Calculated properties

When an O atom (bonded to 2 In and 2 Ga at 1.86 to 2.52 Å) in non-crystalline In–Ga–Zn oxide with [In]:[Ga]:[Zn] = 3:1:2 (defect-free, quenched sample 3) is calculated with r2SCAN (remark: such values missed their lab check; a learned potential made the glass), the quadrupole coupling C_Q of ¹⁷O is 3.72 MHz and the field-gradient asymmetry η is 0.82. We ran r2SCAN on an H atom (neighbours Zn at 1.69 Å (which has 4 O), In at 2.06 Å (5 O); nearest O at 2.23 and 2.48 Å) with the most spin in its sphere at interstitial H (charge 0; as H on metal; nearest metals Zn at 1.7 Å, In at 2.1 Å, In at 2.5 Å, Zn at 2.9 Å and Zn at 3.0 Å) in indium zinc oxide (amorphous, 1 In per 2 Zn) (remark: a learned potential made the glass; the structure isn't a minimum in HSE06; this form is never the stable one in HSE06) and found that its net s spin on the atom (in its PAW sphere) is 0.162 electrons. When a free pair of neutral chromium and rubidium atoms (lowest electronic state found, the interaction energy over the bare nuclei's repulsion) is calculated with scalar-relativistic r2SCAN (remark: not checked against measurements), the screening function (0.25 Å apart) is 0.181, the screening function (0.3 Å apart) is 0.144, the screening function (0.35 Å apart) is 0.114, the screening function (0.4 Å apart) is 0.0892, the screening function (0.45 Å apart) is 0.0711 and the screening function (0.5 Å apart) is 0.0580. When Si on N's site in ScAl7N8 (Cm) (an ordered alloy, on the 2a site with 4 Al neighbours at a mean 1.94 Å, with the pure elements as reservoirs) is calculated with rev-vdW-DF2 with HSE06 band edges (remark: not checked against measurements), the formation energy with Fermi level in mid gap is 7.29 eV and the most stable charge with Fermi level in mid gap is 0.00 e.